First-principles data

Ni8Al2Si in C2/m by r²SCAN => 3d orbital population per Ni atom (occupied states) 8.9, mean energy of the filled nickel 3d states measured from the Fermi level -2.02 eV, 3p orbital population per Al atom (occupied states) 2.5, mean energy of the filled aluminum 3p states measured from the Fermi level -4.35 eV, 3p orbital population per Si atom (occupied states) 3.1, mean energy of the filled silicon 3p states measured from the Fermi level -4.91 eV
ZnV4S8 in F-43m by r²SCAN => 3d orbital population per Zn atom (occupied states) 10, centroid of the occupied Zn 3d PDOS (E_VBM = 0) -6.47 eV, 3d orbital population per V atom (occupied states) 3.7, centroid of the occupied V 3d PDOS (E_VBM = 0) -2.19 eV, 3p orbital population per S atom (occupied states) 4.6, centroid of the occupied S 3p PDOS (E_VBM = 0) -3.03 eV
Co4Ga in I4/m by r²SCAN => 3d orbital population per Co atom (occupied states) 7.8, mean energy of the filled cobalt 3d states measured from the Fermi level -2.73 eV, 4s orbital population per Ga atom (occupied states) 1.3, mean energy of the filled gallium 4s states measured from the Fermi level -8.03 eV, 4p orbital population per Ga atom (occupied states) 2.8, mean energy of the filled gallium 4p states measured from the Fermi level -4.37 eV
ZnMg2P2 in P3m1, no. 156 by r²SCAN => 3d orbital population per Zn atom (occupied states) 10, centroid of the occupied Zn 3d PDOS (E_VBM = 0) -7.18 eV, 3p orbital population per P atom (occupied states) 4.9, centroid of the occupied P 3p PDOS (E_VBM = 0) -2.58 eV